With r2SCAN ΔSCF on r2SCAN+rVV10 geometries, we obtain for a C atom (in C12H31AlN3; bonded to 3 H and C; 1.6 Å above the adsorbate-free surface's top heavy atom; one of 3 alike) of reacted Al(NEt2)3 (turned into C12H31AlN3 (with H from the slab, on O)) on hydroxylated α-cristobalite SiO2(101) (single silanols, 4.9 OH/nm²) (0.61 nm⁻² coverage) (remark: not checked against measurements; other products may be lower) a core-level C 1s binding-energy shift (relative to C bonded to 3 H and C in gaseous Al(NEt2)3) of -0.06 eV, an initial-state part of the C 1s shift (relative to C bonded to 3 H and C in gaseous Al(NEt2)3) of 0.56 eV and a final-state (screening) part of the C 1s shift (relative to C bonded to 3 H and C in gaseous Al(NEt2)3) of -0.62 eV.